{"formula": "digallium trisulfide", "sg": "No. 166", "xc": "optB86b-vdW", "net spin moment [μB/atom]": 0.0}